amorphous In-Ga mixed oxide with a molar In-to-Ga ratio of 1:1, O atom (bonded to 2 In and 1 Ga at 1.80 to 2.21 Å), defect-free, melt-quenched sample 8 by r²SCAN with semicore states (remark: such values missed their lab check; a learned potential made the glass; the sign means little, as η is near 1) => electric quadrupole coupling constant C_Q of the O-17 nucleus 4.47 MHz
amorphous In-Ga mixed oxide with a molar In-to-Ga ratio of 2:1, O atom (bonded to 3 In and 1 Ga; 3.33 Å from the defect) at an O vacancy holding two H (charge 0; as two H on metals; the missing O was bonded to 1 In and 2 Ga; nearest metals Ga at 2.0 Å, Ga at 2.1 Å, In at 2.4 Å, In at 2.9 Å and Ga at 3.6 Å) by LAK on r²SCAN geometries (remark: such values missed their lab check; a learned potential made the glass; the sign means little, as η is near 1) => electric quadrupole coupling constant C_Q of the O-17 nucleus -2.72 MHz
amorphous 2:1:2 indium-gallium-zinc oxide, O atom (bonded to 2 In, 1 Ga and 1 Zn; 3.42 Å from the defect) at an O vacancy holding one H (charge -1; as H on metal; the missing O was bonded to 3 In and 1 Zn; nearest metals In at 1.8 Å, In at 2.2 Å, Zn at 2.2 Å, In at 2.3 Å and Zn at 3.7 Å) by HSE06 on r²SCAN geometries (remark: such values missed their lab check; a learned potential made the glass; it may ionize in a larger cell; metals trap two of the electrons, and in HSE06 such forms are almost never as stable as charge +1) => electric quadrupole coupling constant C_Q of the O-17 nucleus -2.35 MHz
amorphous Ga-Zn mixed oxide with a molar Ga-to-Zn ratio of 1:1, O atom (bonded to 1 Ga and 2 Zn; 3.17 Å from the defect) at interstitial H (charge +1; as a hydroxyl; nearest metals Ga at 2.4 Å, Zn at 2.4 Å, Ga at 3.0 Å, Zn at 3.1 Å and Zn at 3.5 Å) by HSE06 on r²SCAN geometries (remark: such values missed their lab check; a learned potential made the glass) => electric quadrupole coupling constant C_Q of the O-17 nucleus 4.57 MHz
amorphous 1:4:1 indium-gallium-zinc oxide, O atom (bonded to 3 Ga; 2.71 Å from the defect) at interstitial H (charge +1; as a hydroxyl; nearest metals Ga at 2.3 Å, In at 2.5 Å, In at 2.5 Å, Ga at 2.6 Å and Ga at 2.8 Å) by LAK on r²SCAN geometries (remark: such values missed their lab check; a learned potential made the glass) => electric quadrupole coupling constant C_Q of the O-17 nucleus 5.86 MHz
amorphous In-Ga mixed oxide with a molar In-to-Ga ratio of 1:5, O atom (bonded to 2 In and 1 Ga; 2.88 Å from the defect) at an O vacancy holding one H (charge -1; as H on metal; the missing O was bonded to 3 Ga; nearest metals Ga at 1.8 Å, Ga at 1.8 Å, Ga at 2.0 Å, Ga at 3.3 Å and Ga at 3.6 Å) by HSE06 on r²SCAN geometries (remark: such values missed their lab check; a learned potential made the glass; metals trap two of the electrons, and in HSE06 such forms are almost never as stable as charge +1) => electric quadrupole coupling constant C_Q of the O-17 nucleus 4.56 MHz
amorphous In-Ga oxide (In:Ga = 3:1), O atom (bonded to 4 In at 2.16 to 2.28 Å), defect-free, quenched sample 8 by r²SCAN with semicore states (remark: such values missed their lab check; a learned potential made the glass) => electric quadrupole coupling constant C_Q of the O-17 nucleus 3.53 MHz
amorphous 5:1:3 indium-gallium-zinc oxide, O atom (bonded to 3 In and 1 Zn; 3.72 Å from the defect) at interstitial H (charge -1; as a hydroxyl; nearest metals Zn at 2.4 Å, Zn at 2.5 Å, In at 2.7 Å, In at 3.0 Å and Zn at 3.1 Å) by HSE06 on r²SCAN geometries (remark: such values missed their lab check; a learned potential made the glass; it may ionize in a larger cell; metals trap two of the electrons, and in HSE06 such forms are almost never as stable as charge +1) => electric quadrupole coupling constant C_Q of the O-17 nucleus 1.74 MHz